First-principles data

LiBiW2O8 in C2, No. 5
functional: PBEsol
formation energy from the elements: -2.0 eV atom⁻¹